formula; space group; functional; net moment [μB per atom]; expt.
La3Co3Al; #63; r2SCAN; 0.00; -
Hf4MnN2; #63; r2SCAN; 0.00; -
C2H10CrN2O4; #19; r²SCAN+U+rVV10; 0.00; -
Ba2CuSn2F14; #15; r2SCAN; 0.05; -
Na2Cr2SiS6; #12; r2SCAN; 0.00; -
Hf2MnSi2; C2/m; r2SCAN; 0.00; -
CdMnS2; P3m1; r2SCAN; 0.00; -
Mn3NiP4; #6; r2SCAN; 0.00; -
SrCeCuSe2S; #63; r²SCAN+rVV10; 0.00; -
LiMnP2O7; #5; r²SCAN+U; 0.00; -
CoUS3; #62; r2SCAN; 0.60; -
Cs3La2PuTe6; #12; r²SCAN+rVV10; 0.42; -
K5PuO5; #15; r²SCAN+U; 0.27; -
Li6Ce4F19; #197; r²SCAN+U; 0.10; -
VP4O12; #15; r²SCAN+U; 0.00; -
MnPtAl; #194; r2SCAN; 1.34; -
Ba5Ga2; #72; r2SCAN; 0.00; -
Cs3Ni2Cl8; #5; r²SCAN+U+rVV10; 0.00; -
Hf4Fe2Al5; #10; r2SCAN; 0.14; -
RbBaUS4; #107; r²SCAN+rVV10; 0.00; -
Li2GdIO6; #148; r2SCAN; 0.70; -
Rb3CeY2O6; #12; r²SCAN+U; 0.08; -
NiRhTaO6; #102; r²SCAN+U; 0.00; -
Y2FeNpO8; #65; r²SCAN+U; 0.00; -
C15 NpNi2; -; r2SCAN; 0.00; saturation moment per atom 0.4 μB
Cs2RuCl6; Fm-3m; r²SCAN+rVV10; 0.00; -
V2Co9Al; P4/mmm; r2SCAN; 0.66; -
Ag2MnAuCl6; #1; r²SCAN+U+rVV10; 0.40; -
Tl2CoNp3O12; P-1; r²SCAN+U; 0.33; -
Fe6Co2N; #139; r2SCAN; 2.26; -
Cs2NaYbI6; #225; r²SCAN+rVV10; 0.10; -
Ti3V2O9; #15; r²SCAN+U; 0.00; -